formula & system & method & result \\
\hline
the reactant complex of the gas-phase protolysis Sn(CH3)(OH)3 + H2O → Sn(OH)4 + CH4 & singlet & ωB97X-D3(BJ) & Sn–C separation for the bond that undergoes scission in the reaction 2.10 Å; Sn-C MBO (bond broken on reaction) 1.08; H–O separation for the bond that undergoes scission in the reaction 0.97 Å; H-O MBO (bond broken on reaction) 0.95; Sn–O distance (bond formed in the reaction) 2.48 Å; MBO of the Sn–O bond that forms in the reaction 0.33 \\
the reactant complex of the gas-phase protolysis Sn(CH3)F3 + HF → SnF4 + CH4 & singlet & ωB97X-D3(BJ) & Sn–C separation for the bond that undergoes scission in the reaction 2.09 Å; Sn-C MBO (bond broken on reaction) 1.10; H–F separation for the bond that undergoes scission in the reaction 0.95 Å; H-F MBO (bond broken on reaction) 0.90; Sn–F distance (bond formed in the reaction) 2.82 Å; MBO of the Sn–F bond that forms in the reaction 0.14 \\